DFT results

Within r2SCAN+U+rVV10, FeTiI4 (iron titanium iodide) (P-3m1, #164) is found to have a computed smallest direct gap of 1.24 eV. BaLu2ZnO5 (barium lutetium zinc oxide) (Pnma, #62) was studied in HSE06, where its computed smallest direct gap equals 4.65 eV, its ρ equals 8.75 g/cm³ and its energy above the convex hull of competing phases equals 28 meV atom⁻¹. BaTiSe2S (Cmc2_1, #36) was studied in HSE06, where its computed smallest direct gap equals 0.29 eV. Within HSE06, Rb3Pd4F12 (rubidium palladium fluoride) (P4/mmm, #123) is found to have a computed smallest direct gap of 1.58 eV.